Computed values

- MgPt7Ge2Bi2 (Fmmm, No. 69), point defect Al_Ge, sublattice concentration 1/4: optB88-vdW density of electronic states g(E) within roughly 0.4 eV on either side of the Fermi level 0.541 states/eV per atom
- Sr2Pt4Zn3In (P-4m2, No. 115): r²SCAN+SOC density of electronic states g(E) within roughly 0.4 eV on either side of the Fermi level 0.332 states/eV per atom
- MoRuCoSi3 (R3m, No. 160), point defect As_Si (next to 4 Co and 6 Si), sublattice concentration 1/18: DFT-PBEsol density of electronic states g(E) within roughly 0.4 eV on either side of the Fermi level 0.370 states/eV per atom
- NbMoPt14 (P4/mmm, No. 123), neutral point defect N_i, 32 atoms per supercell: r²SCAN+SOC density of electronic states g(E) within roughly 0.4 eV on either side of the Fermi level 0.801 states/eV per atom
- Ta4InC2As (P-6m2, No. 187), neutral point defect In_As, 32 atoms per supercell: DFT-PBEsol density of electronic states g(E) within roughly 0.4 eV on either side of the Fermi level 0.361 states/eV per atom
- Nb11ReAl4 (Immm), close pair: DFT-r2SCAN density of electronic states g(E) within roughly 0.4 eV on either side of the Fermi level 1.044 states/eV per atom, energy of the pair relative to the two isolated defects -0.018 eV
- Cr4BC (I422, No. 97): DFT-HSE06 density of electronic states g(E) within roughly 0.4 eV on either side of the Fermi level 0.484 states/eV per atom
- Sr2Pd3ZnAl2Ga2 (I2_12_12_1, No. 24): DFT-r2SCAN density of electronic states g(E) within roughly 0.4 eV on either side of the Fermi level 0.501 states/eV per atom, mixing enthalpy with respect to P-4m2 Sr2Pd3ZnGa4 and P-4m2 Sr2Pd3ZnAl4 0.884 meV atom⁻¹
- W3Ni2N (P4_132, No. 213), neutral point defect Vac_Ni, 24 atoms per supercell: optPBE-vdW density of electronic states g(E) within roughly 0.4 eV on either side of the Fermi level 0.594 states/eV per atom
- La5Si3O (Fmmm, No. 69), point defect F_O, sublattice concentration 1/4: r²SCAN+D3(BJ)-ATM (remark: doubtful: the cells may differ in a second way, such as a distortion that only some of them made, so their differences needn't come from the stated change) density of electronic states g(E) within roughly 0.4 eV on either side of the Fermi level 0.777 states/eV per atom
- Ir3S8 (R-3, No. 148): MS-B86bl density of electronic states g(E) within roughly 0.4 eV on either side of the Fermi level 0.232 states/eV per atom
- La8PtPd5 (I-4, No. 82): DFT-PBEsol density of electronic states g(E) within roughly 0.4 eV on either side of the Fermi level 0.986 states/eV per atom
- BaHf3N4 (P6_3/mmc, No. 194): DFT-r2SCAN density of electronic states g(E) within roughly 0.4 eV on either side of the Fermi level 0.260 states/eV per atom
- ZrNbSn2S8 (Pm): HSE12s density of electronic states g(E) within roughly 0.4 eV on either side of the Fermi level 0.188 states/eV per atom
- MnSnSb2O8 (Cmmm): DFT-PBEsol (remark: not the ground state) density of electronic states g(E) within roughly 0.4 eV on either side of the Fermi level 0.181 states/eV per atom, near-E_F spin polarization 64.97 %, highest spin moment of any atom 3.889 Bohr magnetons
- La2Cu2O5 (Pbam, No. 55): TM density of electronic states g(E) within roughly 0.4 eV on either side of the Fermi level 0.245 states/eV per atom
- Mg2NiCu (Fm-3m, No. 225), point defect Au_Cu, sublattice concentration 1/8: LAK density of electronic states g(E) within roughly 0.4 eV on either side of the Fermi level 0.442 states/eV per atom
- SrRu2GeP (I4mm, No. 107), point defect Ca_Sr, 11.1% Ca doping: BEEF-vdW density of electronic states g(E) within roughly 0.4 eV on either side of the Fermi level 0.478 states/eV per atom
- YGa3 (Pm-3m), neutral Y interstitial, 32-atom cell: DFT-PBEsol density of electronic states g(E) within roughly 0.4 eV on either side of the Fermi level 0.399 states/eV per atom
- Zr2TiN3 (P-62c, No. 190): DFT-HSE06 density of electronic states g(E) within roughly 0.4 eV on either side of the Fermi level 0.435 states/eV per atom
- ZrI2Cl (Ama2, No. 40): HSE12 density of electronic states g(E) within roughly 0.4 eV on either side of the Fermi level 0.121 states/eV per atom
- TaSn3S6Se2, neutral S vacancy (site 6 of 6) in a sheet, 36-atom cell: DFT-PBEsol density of electronic states g(E) within roughly 0.4 eV on either side of the Fermi level 0.274 states/eV per atom
- Hf6GaBi2 (P-62m), neutral Hf vacancy (12-fold site), 27-atom cell: DFT-r2SCAN density of electronic states g(E) within roughly 0.4 eV on either side of the Fermi level 0.552 states/eV per atom
- ordered Zr0.875Ti0.125N (P4/mmm, No. 123): HISS density of electronic states g(E) within roughly 0.4 eV on either side of the Fermi level 0.285 states/eV per atom
- Nb3Ge2 (P4/mbm, No. 127), neutral point defect Nb_Ge, 30 atoms per supercell: DFT-PBEsol density of electronic states g(E) within roughly 0.4 eV on either side of the Fermi level 0.581 states/eV per atom
- Au (Im-3m), Be substituting for Au, 1 in 32: WC density of electronic states g(E) within roughly 0.4 eV on either side of the Fermi level 0.251 states/eV per atom
- CrPd5Au6 (Immm, No. 71): optPBE-vdW (remark: not the ground state) density of electronic states g(E) within roughly 0.4 eV on either side of the Fermi level 0.740 states/eV per atom, near-E_F spin polarization 29.80 %, highest spin moment of any atom 3.448 Bohr magnetons
- A15 Mo3Pt (Pm-3n), Au substituting for Pt, 1 in 8: DFT-r2SCAN density of electronic states g(E) within roughly 0.4 eV on either side of the Fermi level 0.953 states/eV per atom
- AgMnSnSe4 (Imma, No. 74), neutral point defect Vac_Mn, 28 atoms per supercell: DFT-HSE06 density of electronic states g(E) within roughly 0.4 eV on either side of the Fermi level 0.233 states/eV per atom, near-E_F spin polarization 53.45 %, net μ_spin per cell 8.959 Bohr magnetons, highest spin moment of any atom 3.918 Bohr magnetons
- Hf4TaSe10 (P-3m1, No. 164): r²SCAN-L density of electronic states g(E) within roughly 0.4 eV on either side of the Fermi level 0.224 states/eV per atom
- Cu3Al (P6_3/mmc, No. 194), neutral point defect Vac_Cu, 24 atoms per supercell: DFT-r2SCAN (remark: doubtful) density of electronic states g(E) within roughly 0.4 eV on either side of the Fermi level 0.305 states/eV per atom
- ordered Sc3SiTe1.5Se0.5 (P-1, No. 2), neutral point defect Vac_Te (site 1 of 2), 36 atoms per supercell: rev-vdW-DF2 density of electronic states g(E) within roughly 0.4 eV on either side of the Fermi level 0.446 states/eV per atom